Al$_{3}$Sc (No. 221), Cu_Sc at the (111) APB, with a shift of 1/2[1-10] by RPBE on rescaled r²SCAN geometries (VASP) (remark: not checked against measurements; the reference site may not be converged; a lower structure may be missing) -> segregation energy at the site closest to the fault plane (negative = bound) -0.565 eV
MoSi$_{2}$ (No. 139), substitutional Cu on the Mo site at a stacking fault on the (110) plane, with a shift of 1/4[1-11] by PBEsol on r²SCAN geometries (remark: not checked against measurements) -> segregation energy at the site closest to the fault plane (negative = bound) 0.651 eV, segregation energy at the lowest-energy site near the fault (negative = bound) -0.149 eV
SiC (No. 186), Bi_Si at a single Shockley stacking fault (1SSF) of type (3,1) on (0001), 4H polytype, Zhdanov numbers counted towards the Si face, charge +1 by HSE06 on r²SCAN geometries (VASP) (remark: not checked against measurements; uncertain by about 0.005 eV from the potential step across the fault) -> segregation energy (on the site nearest the fault plane, negative if bound, from the bulk's hexagonal site, from the side of the polar fault on which the guest's energy is lower) 0.076 eV, segregation energy (on the lowest site near the fault, negative if bound, from the bulk's hexagonal site, from the side of the polar fault on which the guest's energy is lower) 0.077 eV
CdS (P63mc), Cl on S's site at the I2 stacking fault on (0001), charge +1 by HSE06 on r²SCAN geometries (remark: not checked against measurements) -> dopant segregation energy at the site closest to the fault plane, taken from the side of the polar fault with the lower dopant energy, negative values meaning segregation is favored 0.029 eV, minimum segregation energy over sites near the planar fault, for the side of the polar fault on which the defect has the lower energy, negative if bound to the fault 0.001 eV
Au (No. 225), Cu_Au at the ISF on the (111) plane by RPBE on rescaled r²SCAN geometries (VASP) (remark: not checked against measurements) -> segregation energy at the site closest to the fault plane (negative = bound) 0.021 eV, segregation energy at the lowest-energy site near the fault (negative = bound) 0.001 eV
Zr (P63/mmc), interstitial N at the I2 stacking fault on (0001) by RPBE on r²SCAN geometries (remark: not checked against measurements) -> defect–fault interaction energy at the energetically preferred fault site, negative if attractive 0.000 eV
Ru (No. 194), Al_Ru at the unstable stacking fault along the 1/3[1$\bar{1}$00] slip path on (0001) by RPBE on r²SCAN geometries (remark: not checked against measurements; the reference site may not be converged) -> segregation energy at the site closest to the fault plane (negative = bound) -0.477 eV
Ti (No. 194), Mn substituting for Ti at the I2 intrinsic stacking fault on (0001) by RPBE on r²SCAN geometries (remark: not checked against measurements) -> segregation energy at the site closest to the fault plane (negative = bound) -0.062 eV, segregation energy at the lowest-energy site near the fault (negative = bound) -0.087 eV